Computed values

ωB97M-V//ωB97X-D3(BJ) run on gas-phase dissociation GeH3(OtBu)⁻ → GeH3 + OtBu⁻ (remark: not checked against measurements; the ion is at best metastable) finished: 0 K dissociation energy = 1.26 eV
ωB97M-V//ωB97X-D3(BJ) run on formation of the MoCl3⁻ product ion from gas-phase MoCl3(NH2)⁻ by NH2 loss (remark: not checked against measurements) finished: 0 K dissociation energy = 3.00 eV
ωB97M-V//ωB97X-D3(BJ) run on the gas-phase dissociation TiF4(PH3)⁺ (in loosely held pieces) → TiF3(PH3) + F⁺ (remark: not checked against measurements) finished: 0 K dissociation energy = 13.10 eV
ωB97M-V//ωB97X-D3(BJ) run on removal of one neutral bromine atom from gaseous GeBr4⁻ to leave GeBr3⁻ (remark: not checked against measurements) finished: 0 K dissociation energy = 1.37 eV
ωB97M-V//ωB97X-D3(BJ) run on the gas-phase dissociation ZrH2Cl2⁻ → ZrHCl2⁻ + H (remark: not checked against measurements; a ground state's spin is unsure) finished: 0 K dissociation energy = 3.13 eV
ωB97M-V//ωB97X-D3(BJ) run on anion dissociation (LaCl2Br⁻ → LaCl2 + Br⁻, gas phase) (remark: not checked against measurements) finished: 0 K dissociation energy = 2.86 eV
ωB97M-V//ωB97X-D3(BJ) run on reaction SiH2Cl⁺(g) → SiH2(g) + Cl⁺(g) (remark: not checked against measurements) finished: 0 K dissociation energy = 8.84 eV
ωB97M-V//ωB97X-D3(BJ) run on gas-phase dissociation WF5(OiPr)⁻ → WF5 + OiPr⁻ (remark: not checked against measurements) finished: 0 K dissociation energy = 4.68 eV